Calculated properties

PBEsol on HSE06 geometries run on diamond cubic Si, Au_{Si}-N_{Si}, charge -1, spin 1/2, about Cs symmetry, nucleus: Au with 3 Si at 2.36 to 2.38 Å, part of the defect and with the most spin (remark: transition-metal guests' couplings missed their lab check; the orbital term is left out, and may be large) finished: isotropic hyperfine parameter a for ¹⁹⁷Au = -15.5 MHz, dipolar part T of the ¹⁹⁷Au hyperfine coupling (A∥ = a_iso + 2T) = 16.1 MHz